Relaxed structures from a DFT study of a Ga dangling bond (backed by three As) near the interface of HfO2 on GaAs(110)

They can include metastable forms and reference structures, such as a clean host or a free molecule. Learned potentials proposed many of the starting structures, and made any amorphous part.

A reaction's end (As48FGa48H4Hf39O78, net moment 1 μB), relaxed in r2SCAN:
218
Lattice="11.3358 0 0 0 12.0234 0 -0.0142 0.5917 27.5038" pbc="T T T"
Ga 8.211 2.279 0.119
As 1.258 0.119 0.284
As 6.899 4.384 0.289
Ga 2.843 2.06 0.426
As 1.33 4.049 0.433
Ga 8.691 10.389 0.488
Ga 8.5 6.176 0.637
As 7.341 8.331 0.645
Ga 2.66 10.164 0.571
As 1.292 8.093 0.715
Ga 2.625 6.04 0.801
Ga 5.854 0.191 2.193
As 9.821 2.184 2.188
Ga 0.026 0.238 2.377
As 4.31 2.125 2.403
Ga 5.666 4.182 2.414
As 4.321 10.246 2.356
Ga 11.314 4.092 2.456
As 4.325 6.214 2.495
Ga 5.706 8.243 2.495
As 9.968 10.261 2.55
As 9.959 6.146 2.559
Ga 11.256 8.209 2.695
As 7.091 0.17 4.34
Ga 8.524 2.16 4.3
As 1.45 0.215 4.38
Ga 2.932 2.163 4.428
As 1.476 4.153 4.4
As 7.091 4.152 4.413
Ga 2.881 10.24 4.382
Ga 2.864 6.189 4.479
Ga 8.487 6.155 4.504
As 1.479 8.211 4.542
As 7.118 8.194 4.482
Ga 8.508 10.221 4.501
As 9.943 2.176 6.324
Ga 0.039 0.184 6.389
Ga 5.703 0.171 6.362
Ga 0.045 4.167 6.391
Ga 5.695 4.17 6.436
As 4.274 10.201 6.4
As 4.292 2.168 6.453
As 4.288 6.179 6.473
As 9.96 6.175 6.457
Ga 0.036 8.19 6.522
Ga 5.687 8.196 6.46
As 9.964 10.195 6.474
Ga 8.53 2.18 8.344
As 7.141 12.176 8.345
Ga 2.865 2.157 8.447
As 1.47 4.176 8.38
As 7.113 4.177 8.431
As 7.124 8.187 8.445
Ga 2.859 10.198 8.412
As 1.439 12.192 8.392
Ga 2.884 6.176 8.49
Ga 8.536 6.175 8.453
As 1.464 8.172 8.505
Ga 8.563 10.178 8.491
As 9.979 2.188 10.32
Ga 5.717 12.179 10.328
As 4.287 2.146 10.443
Ga 0.065 4.179 10.363
Ga 5.681 4.155 10.437
Ga 5.686 8.204 10.425
As 4.257 10.19 10.414
Ga 0.043 12.201 10.41
As 4.295 6.181 10.509
As 9.941 6.162 10.458
Ga 0.056 8.139 10.521
As 10.001 10.157 10.499
As 7.3 12.181 12.215
Ga 8.598 2.234 12.326
As 1.529 4.136 12.32
Ga 8.408 6.173 12.386
As 7.071 8.221 12.444
Ga 2.742 10.218 12.373
As 1.399 12.221 12.426
Ga 2.935 2.101 12.509
As 7.08 4.144 12.451
As 1.467 8.11 12.548
Ga 8.612 10.141 12.533
Ga 2.938 6.118 12.591
Ga 5.679 12.114 13.925
As 10.197 2.155 14.214
Ga 0.016 4.375 14.18
Ga 5.41 8.243 14.248
As 9.732 6.177 14.417
Ga 11.185 8.179 14.411
As 4.081 10.284 14.358
As 4.324 2.063 14.545
Ga 5.701 4.152 14.505
As 4.235 6.138 14.723
As 9.888 10.21 14.662
Ga 0.213 12.069 14.673
H 9.183 2.215 15.349
O 1.168 5.014 15.458
O 6.466 11.684 15.592
F 6.365 8.469 15.897
O 7.004 4.197 15.988
O 0.399 8.015 16.333
H 6.398 7.366 16.574
Hf 4.311 11.965 16.591
O 11.258 0.801 16.718
Hf 8.386 5.605 16.718
Hf 1.507 6.255 16.836
O 6.482 6.514 17.226
O 8.674 7.888 17.226
O 9.042 3.821 17.306
Hf 10.219 9.106 17.302
O 5.824 1.241 17.441
Hf 7.175 11.634 17.395
O 3.054 1.226 17.485
O 2.704 10.778 17.494
Hf 6.92 2.888 17.632
O 3.223 7.505 17.643
Hf 10.378 2.344 17.731
O 8.493 1.33 17.803
O 5.08 3.85 17.837
O 2.844 4.964 17.79
O 5.325 10.56 17.767
O 8.918 10.665 17.817
O 0.123 5.549 18.019
Hf 4.584 5.958 18.029
Hf 1.257 12.225 18.088
O 1.084 2.51 18.281
Hf 3.198 3.038 18.416
Hf 3.678 9.338 18.473
O 0.018 10.453 18.676
O 8.611 5.937 18.755
Hf 7.433 7.635 18.977
O 10.581 7.964 19.067
O 5.311 7.764 19.213
O 10.805 0.979 19.264
O 7.197 11.796 19.509
Hf 9.286 11.735 19.596
O 7.133 3.253 19.667
O 10.409 3.512 19.731
Hf 10.494 5.963 19.655
O 2.121 9.109 19.859
O 7.717 9.304 19.942
O 1.924 0.684 20.016
O 4.346 2.158 20.041
O 4.941 5.256 19.97
O 2.27 3.759 20.101
O 4.198 10.365 20.225
Hf 0.126 9.19 20.37
Hf 0.715 2.432 20.481
Hf 6.261 10.498 20.689
O 7.236 6.863 20.856
O 8.869 1.273 21.007
Hf 8.755 3.416 20.953
Hf 5.519 3.469 20.989
O 0.639 6.386 21.032
O 10.096 10.634 21.091
O 9.37 5.321 21.244
Hf 3.477 0.614 21.261
Hf 5.246 6.799 21.288
O 3.271 7.083 21.418
Hf 2.236 5.188 21.572
O 5.404 12.113 21.643
O 10.024 8.058 21.695
Hf 3.101 9.177 21.737
O 5.274 8.829 21.887
O 0.141 1.302 22.124
O 0.87 3.726 22.149
O 7.196 4.358 22.138
O 4.108 4.327 22.247
O 1.117 8.933 22.228
O 7.509 10.87 22.378
O 2.879 1.904 22.587
Hf 8.159 6.288 22.609
O 3.035 11.073 22.574
O 5.909 2.33 22.721
Hf 9.176 9.598 22.75
Hf 9.64 0.91 22.879
O 9.307 3.015 22.874
Hf 0.18 7.272 23.073
O 5.856 6.519 23.203
O 1.766 5.926 23.39
O 7.724 8.287 23.362
Hf 6.237 12.292 23.436
O 9.976 6.069 23.632
Hf 0.909 2.443 23.779
O 10.013 11.159 23.809
Hf 5.779 8.667 23.928
O 3.515 8.815 23.932
Hf 4.204 3.068 23.97
Hf 7.585 3.202 24.032
O 7.891 1.159 24.072
O 10.242 8.62 24.191
O 5.505 10.619 24.316
O 4.561 0.979 24.503
O 7.794 5.348 24.506
O 10.679 1.467 24.644
Hf 3.382 11.407 24.564
O 1.696 12.476 24.663
O 2.407 3.239 24.848
O 3.991 5.062 24.794
O 0.164 4.243 24.91
O 5.901 3.548 25.029
Hf 5.8 5.7 25.223
O 0.868 7.296 25.176
Hf 2.018 5.275 25.299
O 0.957 9.898 25.323
Hf 9.799 5.109 25.395
Hf 11.288 11.69 25.406
O 5.66 7.641 25.58
Hf 2.544 8.553 25.666
O 8.803 3.388 25.793
Hf 10.727 8.595 26.096
O 3.414 10.325 26.307
O 3.105 6.784 26.423
O 9.736 6.806 26.577
O 10.008 10.449 26.608
H 3.885 2.635 26.776
H 6.428 8.892 26.953
As 7.036 0.715 27.493

A reaction's end (As48FGa48H4Hf39O78, net moment 1 μB), relaxed in r2SCAN:
218
Lattice="11.3358 0 0 0 12.0234 0 -0.0142 0.5917 27.5038" pbc="T T T"
Ga 8.2 2.283 0.12
As 1.25 0.118 0.286
As 6.889 4.388 0.292
Ga 2.838 2.059 0.426
As 1.326 4.049 0.435
Ga 8.683 10.391 0.49
Ga 8.494 6.177 0.638
As 7.335 8.332 0.647
Ga 2.651 10.164 0.575
As 1.278 8.094 0.713
Ga 2.616 6.043 0.804
Ga 5.848 0.19 2.197
As 9.814 2.183 2.19
Ga 0.02 0.237 2.381
As 4.304 2.123 2.404
Ga 5.658 4.181 2.417
As 4.314 10.243 2.359
Ga 11.31 4.089 2.458
As 4.317 6.213 2.499
Ga 5.7 8.241 2.498
As 9.954 6.143 2.559
As 9.962 10.259 2.551
Ga 11.251 8.207 2.699
As 7.088 0.166 4.343
Ga 8.52 2.156 4.304
As 1.444 0.211 4.384
Ga 2.927 2.158 4.431
As 1.471 4.149 4.403
As 7.086 4.148 4.415
Ga 2.877 10.236 4.389
Ga 2.859 6.184 4.486
Ga 8.483 6.151 4.505
As 1.474 8.207 4.546
As 7.113 8.19 4.484
Ga 8.504 10.217 4.504
As 9.939 2.17 6.33
Ga 0.035 0.178 6.396
Ga 5.702 0.164 6.367
Ga 0.042 4.161 6.395
Ga 5.694 4.163 6.439
As 4.272 10.194 6.407
As 4.29 2.161 6.454
As 4.286 6.172 6.48
As 9.956 6.168 6.459
Ga 0.032 8.183 6.527
Ga 5.684 8.189 6.463
As 9.96 10.188 6.477
Ga 2.864 2.148 8.447
Ga 8.532 2.171 8.356
As 1.471 4.168 8.382
As 7.111 4.167 8.435
As 7.121 8.178 8.448
Ga 2.857 10.189 8.421
As 1.438 12.183 8.399
As 7.139 12.168 8.352
Ga 2.885 6.168 8.502
Ga 8.535 6.166 8.457
As 1.464 8.163 8.51
Ga 8.56 10.168 8.494
As 9.99 2.179 10.331
Ga 5.71 12.169 10.332
As 4.278 2.136 10.447
Ga 5.675 4.144 10.438
Ga 0.078 4.173 10.37
Ga 5.679 8.193 10.426
As 4.251 10.179 10.426
Ga 0.047 12.186 10.421
As 9.945 6.149 10.459
As 4.29 6.171 10.527
Ga 0.063 8.124 10.529
As 10.008 10.143 10.497
As 7.301 12.172 12.211
Ga 8.598 2.225 12.329
As 1.535 4.139 12.336
As 7.077 4.128 12.444
Ga 8.407 6.161 12.38
As 7.078 8.208 12.428
Ga 2.756 10.193 12.408
As 1.399 12.192 12.444
Ga 2.916 2.085 12.51
Ga 8.607 10.128 12.516
Ga 2.964 6.12 12.641
As 1.462 8.093 12.57
Ga 5.685 12.098 13.926
As 10.192 2.15 14.228
Ga -0.001 4.379 14.182
Ga 5.536 8.251 14.335
As 9.687 6.162 14.438
Ga 11.158 8.16 14.417
As 4.119 10.249 14.38
As 4.309 2.033 14.53
Ga 5.684 4.107 14.489
As 9.871 10.203 14.665
Ga 0.205 12.062 14.69
As 4.312 6.149 14.761
H 9.178 2.211 15.365
O 1.164 5.048 15.429
O 6.499 11.711 15.587
F 6.644 8.669 15.799
O 6.974 4.07 15.958
O 0.411 8.032 16.332
H 7.963 8.355 16.442
Hf 4.3 11.959 16.592
O 11.225 0.787 16.726
Hf 8.27 5.528 16.708
Hf 1.534 6.256 16.828
O 8.604 7.988 17.12
Hf 10.354 9.217 17.318
O 8.967 3.784 17.36
O 6.508 6.317 17.401
Hf 7.151 11.562 17.395
O 3.04 1.239 17.463
O 5.805 1.174 17.473
O 2.713 10.791 17.495
O 3.211 7.507 17.608
Hf 10.34 2.322 17.745
Hf 6.876 2.838 17.654
O 2.856 4.938 17.735
O 5.319 10.511 17.745
O 8.48 1.286 17.86
O 5.062 3.785 17.859
O 8.938 10.663 17.855
Hf 4.609 5.958 17.997
O 0.191 5.552 18.052
Hf 1.265 12.247 18.074
O 1.055 2.5 18.278
Hf 3.174 3.046 18.412
Hf 3.661 9.317 18.464
O 0.117 10.423 18.609
O 8.695 6.027 18.683
Hf 7.339 7.561 18.965
O 10.549 8.004 19.011
O 5.229 7.734 19.234
O 10.787 0.963 19.276
O 7.14 11.801 19.516
Hf 10.502 5.982 19.633
Hf 9.201 11.801 19.619
O 7.122 3.255 19.685
O 10.391 3.507 19.734
O 2.11 9.079 19.86
O 7.605 9.278 19.866
O 1.909 0.685 20.014
O 4.894 5.233 19.972
O 4.319 2.152 20.054
O 2.24 3.77 20.094
O 4.17 10.366 20.22
Hf 0.116 9.182 20.367
Hf 0.696 2.432 20.478
Hf 6.221 10.478 20.687
O 7.188 6.824 20.836
O 8.829 1.293 21.038
Hf 8.74 3.438 20.964
Hf 5.496 3.467 20.976
O 0.626 6.421 21.031
O 10.073 10.623 21.033
O 9.343 5.346 21.212
Hf 3.455 0.617 21.267
Hf 5.193 6.766 21.295
O 3.235 7.083 21.447
Hf 2.212 5.189 21.57
O 5.378 12.111 21.647
O 10.012 8.07 21.67
Hf 3.084 9.18 21.735
O 5.247 8.815 21.883
O 0.118 1.311 22.126
O 0.845 3.733 22.147
O 7.179 4.365 22.146
O 1.092 8.949 22.224
O 4.09 4.342 22.25
O 7.498 10.868 22.358
O 2.854 1.914 22.591
Hf 8.133 6.293 22.601
O 3.012 11.073 22.577
O 5.888 2.339 22.725
Hf 9.168 9.609 22.731
Hf 9.625 0.935 22.904
O 9.297 3.042 22.89
Hf 0.163 7.278 23.067
O 5.84 6.523 23.208
O 7.712 8.293 23.331
O 1.737 5.924 23.39
Hf 6.22 12.297 23.429
O 9.956 6.075 23.614
Hf 0.897 2.453 23.779
O 10.009 11.168 23.791
Hf 5.765 8.668 23.919
O 3.501 8.819 23.934
Hf 4.188 3.077 23.97
Hf 7.559 3.213 24.032
O 7.871 1.169 24.075
O 10.221 8.626 24.181
O 5.494 10.621 24.306
O 4.547 0.981 24.499
O 7.775 5.359 24.504
Hf 3.37 11.409 24.564
O 10.669 1.476 24.655
O 1.684 12.481 24.664
O 3.973 5.071 24.793
O 2.392 3.246 24.851
O 0.147 4.25 24.91
O 5.881 3.558 25.035
Hf 5.782 5.71 25.229
O 0.853 7.304 25.172
Hf 2.001 5.282 25.3
O 0.943 9.901 25.32
Hf 9.779 5.115 25.383
Hf 11.28 11.694 25.407
O 5.654 7.653 25.578
Hf 2.531 8.558 25.667
O 8.784 3.397 25.793
Hf 10.711 8.598 26.087
O 3.401 10.329 26.308
O 3.093 6.79 26.423
O 9.723 6.807 26.568
O 9.995 10.454 26.601
H 3.876 2.633 26.773
H 6.422 8.892 26.955
As 7.028 0.717 27.495

A reaction's end (As48FGa48H4Hf39O78, net moment 1 μB), relaxed in r2SCAN:
218
Lattice="11.3358 0 0 0 12.0234 0 -0.0142 0.5917 27.5038" pbc="T T T"
Ga 8.208 2.279 0.113
As 1.262 0.115 0.293
As 6.898 4.383 0.291
Ga 2.85 2.052 0.434
As 1.344 4.043 0.449
Ga 8.693 10.384 0.492
Ga 8.504 6.169 0.641
Ga 2.661 10.159 0.576
As 1.293 8.089 0.724
As 7.345 8.324 0.654
Ga 2.63 6.041 0.81
Ga 5.86 0.185 2.199
As 9.823 2.178 2.191
Ga 0.027 0.232 2.381
As 4.318 2.117 2.411
Ga 5.67 4.176 2.415
As 4.327 10.238 2.356
Ga 11.32 4.083 2.461
As 4.331 6.208 2.505
Ga 5.712 8.236 2.504
As 9.965 6.137 2.562
As 9.97 10.254 2.556
Ga 11.259 8.201 2.7
As 7.099 0.161 4.347
Ga 8.53 2.152 4.301
As 1.453 0.204 4.385
Ga 2.936 2.152 4.43
As 1.482 4.144 4.406
As 7.095 4.142 4.416
Ga 2.885 10.23 4.374
Ga 8.492 6.144 4.503
Ga 2.869 6.18 4.485
As 1.483 8.202 4.547
As 7.125 8.184 4.493
Ga 8.513 10.211 4.506
As 9.949 2.165 6.328
Ga 0.042 0.172 6.393
Ga 5.71 0.16 6.364
Ga 0.052 4.155 6.394
Ga 5.701 4.157 6.436
As 4.285 10.187 6.386
As 4.298 2.154 6.455
As 4.294 6.167 6.481
As 9.965 6.162 6.457
Ga 0.039 8.176 6.524
Ga 5.695 8.181 6.47
As 9.969 10.182 6.481
Ga 8.541 2.167 8.348
Ga 2.87 2.142 8.443
As 1.48 4.163 8.383
As 7.119 4.16 8.432
Ga 8.541 6.158 8.449
Ga 2.859 10.181 8.377
As 1.444 12.176 8.397
As 7.15 12.163 8.351
Ga 2.891 6.164 8.497
As 1.467 8.157 8.511
As 7.13 8.171 8.463
Ga 8.569 10.161 8.496
As 9.995 2.172 10.324
Ga 5.719 12.173 10.325
As 4.29 2.135 10.442
Ga 5.692 4.139 10.438
Ga 0.082 4.165 10.366
As 9.946 6.137 10.449
As 4.273 10.169 10.366
Ga 0.051 12.18 10.419
As 4.303 6.163 10.522
Ga 0.052 8.115 10.523
Ga 5.698 8.177 10.451
As 10.002 10.142 10.508
As 7.309 12.166 12.215
Ga 8.618 2.227 12.329
As 1.537 4.132 12.33
Ga 2.693 10.17 12.252
As 7.088 4.123 12.447
Ga 8.434 6.148 12.383
Ga 2.914 2.082 12.487
As 7.097 8.195 12.471
As 1.395 12.191 12.451
Ga 2.973 6.104 12.619
As 1.455 8.072 12.559
Ga 8.629 10.122 12.553
Ga 5.73 12.253 13.959
As 4.305 10.177 14.051
As 10.21 2.169 14.226
Ga 0.021 4.401 14.19
As 9.71 6.169 14.428
Ga 5.607 8.086 14.428
Ga 11.161 8.166 14.425
Ga 5.732 4.118 14.517
As 4.273 2.071 14.552
As 9.885 10.215 14.677
Ga 0.198 12.079 14.723
As 4.273 6.088 14.762
H 3.35 10.353 15.242
H 9.194 2.229 15.359
O 1.2 5.062 15.43
O 6.435 11.736 15.612
O 7.017 4.101 15.952
F 6.354 8.581 16.015
O 0.399 8.022 16.326
Hf 4.342 12.038 16.649
O 11.262 0.806 16.72
Hf 8.334 5.614 16.762
Hf 1.524 6.264 16.851
O 8.692 7.867 17.214
Hf 10.226 9.085 17.323
O 8.997 3.818 17.366
Hf 7.189 11.601 17.411
O 3.068 1.249 17.523
O 5.812 1.219 17.503
O 6.53 6.253 17.457
O 2.724 10.795 17.464
O 3.219 7.529 17.6
Hf 10.362 2.356 17.748
Hf 6.904 2.893 17.652
O 8.489 1.313 17.794
O 2.855 4.968 17.777
O 5.32 10.576 17.767
O 8.936 10.656 17.829
O 5.063 3.807 17.854
O 0.159 5.527 18.03
Hf 4.62 5.976 18.023
Hf 1.255 12.23 18.1
O 1.076 2.509 18.287
Hf 3.186 3.073 18.444
Hf 3.686 9.33 18.473
O 0.042 10.469 18.685
O 8.703 5.977 18.778
Hf 7.399 7.59 18.913
O 10.646 7.964 19.06
O 5.25 7.769 19.223
O 10.8 0.986 19.267
O 7.203 11.803 19.507
Hf 9.285 11.746 19.606
O 7.132 3.262 19.687
O 10.414 3.511 19.742
Hf 10.531 5.956 19.665
O 2.133 9.105 19.859
O 7.649 9.289 19.879
O 1.92 0.685 20.026
O 4.89 5.247 19.996
O 4.331 2.17 20.072
O 2.248 3.781 20.115
O 4.195 10.38 20.225
Hf 0.139 9.2 20.376
Hf 0.713 2.435 20.496
Hf 6.258 10.49 20.683
O 7.226 6.849 20.829
O 8.872 1.279 21.015
Hf 8.755 3.425 20.962
Hf 5.513 3.48 21.001
O 0.653 6.397 21.067
O 10.086 10.633 21.089
Hf 3.478 0.616 21.271
O 9.382 5.322 21.253
Hf 5.243 6.814 21.27
O 3.268 7.093 21.455
Hf 2.253 5.194 21.598
O 5.407 12.122 21.642
O 10.03 8.068 21.692
Hf 3.105 9.184 21.741
O 5.274 8.842 21.889
O 0.142 1.302 22.133
O 7.197 4.361 22.146
O 0.874 3.726 22.168
O 1.12 8.947 22.235
O 4.098 4.309 22.279
O 7.512 10.866 22.369
O 2.874 1.894 22.609
Hf 8.155 6.292 22.592
O 3.041 11.075 22.585
O 5.912 2.334 22.737
Hf 9.18 9.599 22.754
Hf 9.641 0.917 22.889
O 9.309 3.019 22.884
Hf 0.184 7.275 23.076
O 5.851 6.526 23.195
O 1.767 5.927 23.413
O 7.726 8.288 23.352
Hf 6.241 12.29 23.433
O 9.975 6.08 23.631
Hf 0.916 2.442 23.79
O 10.018 11.161 23.813
Hf 5.783 8.668 23.926
O 3.519 8.823 23.941
Hf 4.205 3.06 23.991
Hf 7.578 3.203 24.032
O 7.892 1.158 24.078
O 10.24 8.623 24.198
O 5.514 10.618 24.321
O 4.57 0.973 24.515
O 7.793 5.35 24.498
Hf 3.39 11.404 24.572
O 10.683 1.468 24.654
O 1.7 12.469 24.678
O 3.99 5.06 24.811
O 2.406 3.235 24.87
O 0.163 4.247 24.924
O 5.904 3.552 25.043
Hf 5.802 5.704 25.214
O 0.867 7.298 25.189
Hf 2.018 5.272 25.314
O 0.957 9.895 25.335
Hf 9.793 5.113 25.387
Hf 11.29 11.689 25.411
O 5.668 7.643 25.58
Hf 2.545 8.552 25.669
O 8.8 3.392 25.797
Hf 10.727 8.592 26.1
O 3.415 10.322 26.317
O 3.106 6.788 26.435
O 9.735 6.801 26.581
O 10.008 10.449 26.616
H 3.894 2.624 26.787
H 6.427 8.878 26.965
As 7.039 0.711 27.5

A reaction's end (As48FGa48H3Hf39O78), relaxed in r2SCAN:
217
Lattice="11.3358 0 0 0 12.0234 0 -0.0142 0.5917 27.5038" pbc="T T T"
Ga 8.208 2.273 0.104
As 1.251 0.109 0.302
As 6.895 4.374 0.283
Ga 2.834 2.051 0.437
As 1.326 4.043 0.435
Ga 8.693 10.376 0.482
Ga 8.5 6.164 0.627
Ga 2.658 10.153 0.573
As 1.29 8.082 0.717
As 7.335 8.321 0.655
Ga 2.627 6.032 0.799
Ga 5.847 0.191 2.2
As 9.816 2.182 2.196
Ga 0.019 0.235 2.401
As 4.3 2.124 2.418
Ga 5.661 4.179 2.413
As 4.311 10.246 2.371
Ga 11.309 4.092 2.459
As 4.321 6.213 2.504
Ga 5.701 8.245 2.511
As 9.949 6.145 2.561
As 9.961 10.256 2.556
Ga 11.254 8.205 2.696
Ga 8.517 2.165 4.305
As 1.433 0.219 4.427
As 7.081 0.177 4.353
Ga 2.919 2.168 4.445
As 1.465 4.162 4.411
As 7.08 4.156 4.421
Ga 2.87 10.246 4.402
Ga 2.858 6.195 4.489
Ga 8.474 6.163 4.507
As 7.105 8.205 4.508
Ga 8.499 10.229 4.508
As 1.468 8.216 4.553
As 9.93 2.192 6.34
Ga 5.691 0.184 6.374
Ga 0.03 4.186 6.4
Ga 5.683 4.18 6.445
As 4.256 10.218 6.43
Ga 0.023 0.199 6.453
As 4.274 2.178 6.476
As 4.281 6.194 6.49
As 9.937 6.191 6.469
Ga 0.018 8.203 6.53
Ga 5.675 8.216 6.493
As 9.947 10.209 6.492
Ga 8.516 2.197 8.354
As 1.46 4.202 8.388
As 7.092 4.193 8.449
Ga 2.839 10.222 8.446
As 7.119 12.197 8.367
As 1.412 0.191 8.49
Ga 2.846 2.177 8.473
Ga 2.871 6.205 8.503
Ga 8.51 6.201 8.465
As 1.448 8.195 8.514
As 7.095 8.217 8.498
Ga 8.546 10.2 8.506
As 9.974 2.219 10.334
Ga 5.681 12.205 10.344
Ga 0.061 4.215 10.37
Ga 5.636 4.189 10.442
As 4.245 2.168 10.483
As 4.269 6.221 10.532
As 9.928 6.19 10.459
Ga 0.053 8.157 10.533
Ga 5.655 8.249 10.495
As 4.206 10.232 10.469
As 9.994 10.174 10.517
Ga 0.018 12.225 10.538
As 7.275 12.204 12.217
Ga 8.503 2.291 12.258
As 1.525 4.18 12.331
As 7.036 4.205 12.436
Ga 8.394 6.222 12.378
As 7.043 8.253 12.515
Ga 2.718 10.233 12.469
Ga 8.581 10.154 12.518
Ga 2.914 2.147 12.58
As 1.458 8.126 12.568
As 1.358 12.255 12.631
Ga 2.97 6.152 12.652
Ga 5.664 12.138 13.938
As 10.022 2.341 14.209
Ga -0.002 4.495 14.155
As 9.685 6.238 14.415
Ga 11.183 8.199 14.417
As 4.112 10.287 14.401
Ga 5.715 4.157 14.526
Ga 5.526 8.279 14.482
As 4.33 2.09 14.574
Ga 11.131 12.232 14.631
As 9.803 10.2 14.688
As 4.294 6.165 14.771
H 8.972 2.403 15.297
O 1.178 5.052 15.426
O 6.475 11.694 15.589
O 7.041 4.107 15.942
F 6.402 8.598 16.059
O 0.419 8.024 16.308
O 0.089 0.725 16.514
Hf 4.368 11.947 16.631
Hf 8.352 5.609 16.748
Hf 1.563 6.256 16.831
O 8.718 7.841 17.206
O 9.07 3.814 17.32
Hf 10.254 9.056 17.331
Hf 7.227 11.587 17.373
O 3.083 1.202 17.479
O 5.865 1.2 17.465
O 6.548 6.239 17.452
O 2.727 10.757 17.477
Hf 10.394 2.327 17.646
Hf 6.927 2.867 17.618
O 3.231 7.497 17.622
O 8.541 1.298 17.688
O 2.886 4.928 17.721
O 5.09 3.781 17.844
O 5.355 10.565 17.815
O 8.977 10.639 17.811
O 0.218 5.535 18.034
Hf 4.64 5.949 18.007
Hf 1.298 12.194 18.065
O 1.084 2.475 18.208
Hf 3.211 3.032 18.39
Hf 3.705 9.301 18.472
O 0.071 10.432 18.677
O 8.722 5.951 18.763
Hf 7.419 7.576 18.897
O 10.817 0.944 19.138
O 10.652 7.943 19.058
O 5.275 7.759 19.215
O 7.257 11.805 19.484
Hf 10.553 5.934 19.647
Hf 9.324 11.704 19.588
O 7.157 3.224 19.657
O 10.425 3.474 19.682
O 2.155 9.07 19.859
O 7.676 9.281 19.855
O 1.932 0.676 19.991
O 4.342 2.146 20.044
O 4.91 5.231 19.98
O 2.254 3.756 20.059
O 4.196 10.368 20.223
Hf 0.722 2.417 20.442
Hf 0.167 9.167 20.375
Hf 6.275 10.489 20.631
O 7.254 6.833 20.811
Hf 8.779 3.399 20.927
O 8.935 1.259 20.971
Hf 5.531 3.456 20.967
O 0.675 6.387 21.048
O 10.123 10.61 21.082
Hf 3.491 0.59 21.245
O 9.415 5.288 21.237
Hf 5.267 6.804 21.251
O 3.293 7.069 21.449
Hf 2.272 5.169 21.564
O 5.426 12.111 21.609
O 10.047 8.044 21.682
Hf 3.127 9.164 21.74
O 5.295 8.83 21.871
O 0.168 1.282 22.09
O 0.893 3.7 22.121
O 7.219 4.341 22.114
O 4.109 4.276 22.249
O 1.141 8.925 22.235
O 7.531 10.851 22.332
O 2.893 1.867 22.59
Hf 8.18 6.266 22.57
O 3.058 11.06 22.576
O 5.935 2.316 22.71
Hf 9.196 9.579 22.738
Hf 9.668 0.895 22.86
O 9.324 2.992 22.854
Hf 0.203 7.25 23.064
O 5.873 6.505 23.174
O 7.745 8.268 23.335
O 1.783 5.895 23.386
Hf 6.262 12.269 23.402
O 9.993 6.058 23.619
Hf 0.943 2.421 23.751
O 10.033 11.143 23.799
Hf 5.805 8.65 23.908
O 3.537 8.811 23.938
O 7.913 1.135 24.047
Hf 4.225 3.042 23.965
Hf 7.598 3.182 24.005
O 10.255 8.602 24.184
O 5.539 10.602 24.303
O 4.595 0.958 24.493
O 7.813 5.325 24.476
O 10.71 1.45 24.617
Hf 3.414 11.391 24.562
O 1.719 12.447 24.673
O 2.426 3.217 24.842
O 4.009 5.045 24.79
O 0.182 4.226 24.898
O 5.923 3.532 25.018
Hf 5.822 5.685 25.192
O 0.884 7.278 25.171
Hf 2.034 5.255 25.292
O 0.961 9.878 25.329
Hf 9.813 5.091 25.377
Hf 11.302 11.674 25.399
O 5.694 7.623 25.561
Hf 2.555 8.54 25.662
O 8.814 3.373 25.785
Hf 10.732 8.578 26.086
O 3.42 10.314 26.312
O 3.115 6.774 26.425
O 9.737 6.787 26.568
O 10.009 10.433 26.603
H 3.882 2.623 26.793
H 6.412 8.884 26.97
As 7.034 0.707 27.5
